Computed values

DFT (r2SCAN) run on HfTi₃Bi in C2/m (remark: metallic, and in good metals electrons carry most of the heat) finished: bulk over shear modulus = 1.95, longitudinal sound speed = 4.34 km/s, transverse sound speed = 2.40 km/s, mean sound speed = 2.67 km/s, Debye temperature = 292 K, minimum lattice thermal conductivity = 0.69 W/(m K)
DFT (r2SCAN) run on BaAgZn2Ga in Imm2 (remark: metallic, and in good metals electrons carry most of the heat) finished: bulk over shear modulus = 2.68, longitudinal sound speed = 3.44 km/s, transverse sound speed = 1.72 km/s, mean sound speed = 1.93 km/s, Debye temperature = 203 K, minimum lattice thermal conductivity = 0.48 W/(m K)
r²SCAN+rVV10 run on ordered Ag₃Ta₀.₅Nb₀.₅Te₄ in P4̄m2 finished: bulk over shear modulus = 2.11, longitudinal sound speed = 2.43 km/s, transverse sound speed = 1.31 km/s, mean sound speed = 1.46 km/s, Debye temperature = 137 K, minimum lattice thermal conductivity = 0.28 W/(m K)
DFT (r2SCAN) run on CuSbS in Pnma finished: bulk over shear modulus = 2.36, longitudinal sound speed = 4.30 km/s, transverse sound speed = 2.24 km/s, mean sound speed = 2.50 km/s, Debye temperature = 264 K, minimum lattice thermal conductivity = 0.61 W/(m K)
r²SCAN+U run on orthorhombic perovskite TbCoO₃ finished: bulk over shear modulus = 2.01, longitudinal sound speed = 6.54 km/s, transverse sound speed = 3.58 km/s, mean sound speed = 3.99 km/s, Debye temperature = 546 K, minimum lattice thermal conductivity = 1.6 W/(m K)
r²SCAN+rVV10 run on BaIn₂Sb₂ in P6₃/mmc (remark: metallic, and in good metals electrons carry most of the heat) finished: bulk over shear modulus = 1.74, longitudinal sound speed = 3.52 km/s, transverse sound speed = 2.01 km/s, mean sound speed = 2.23 km/s, Debye temperature = 202 K, minimum lattice thermal conductivity = 0.39 W/(m K)
DFT (r2SCAN) run on Nb₃Mn₈Ga in P3m1 (remark: metallic, and in good metals electrons carry most of the heat) finished: bulk over shear modulus = 1.08, longitudinal sound speed = 5.08 km/s, transverse sound speed = 3.27 km/s, mean sound speed = 3.59 km/s, Debye temperature = 440 K, minimum lattice thermal conductivity = 1.1 W/(m K)
r²SCAN+rVV10 run on Ba₂AgSb in Fm3̄m finished: bulk over shear modulus = 1.68, longitudinal sound speed = 3.16 km/s, transverse sound speed = 1.82 km/s, mean sound speed = 2.02 km/s, Debye temperature = 183 K, minimum lattice thermal conductivity = 0.35 W/(m K)
DFT (r2SCAN) run on Sc3RhSi3 in C2/m (remark: metallic, and in good metals electrons carry most of the heat) finished: bulk over shear modulus = 1.58, longitudinal sound speed = 7.14 km/s, transverse sound speed = 4.18 km/s, mean sound speed = 4.64 km/s, Debye temperature = 533 K, minimum lattice thermal conductivity = 1.3 W/(m K)
DFT (r2SCAN) run on Tb2Co3Ge5 in Ibam (remark: metallic, and in good metals electrons carry most of the heat) finished: bulk over shear modulus = 3.35, longitudinal sound speed = 4.43 km/s, transverse sound speed = 2.05 km/s, mean sound speed = 2.31 km/s, Debye temperature = 272 K, minimum lattice thermal conductivity = 0.74 W/(m K)
DFT (r2SCAN) run on Dy5NiPb3 in P63/mcm (remark: metallic, and in good metals electrons carry most of the heat) finished: bulk over shear modulus = 1.77, longitudinal sound speed = 3.31 km/s, transverse sound speed = 1.88 km/s, mean sound speed = 2.09 km/s, Debye temperature = 208 K, minimum lattice thermal conductivity = 0.44 W/(m K)
DFT (r2SCAN) run on zircon-type EuCrO₄ finished: bulk over shear modulus = 2.69, longitudinal sound speed = 5.12 km/s, transverse sound speed = 2.55 km/s, mean sound speed = 2.86 km/s, Debye temperature = 352 K, minimum lattice thermal conductivity = 0.97 W/(m K)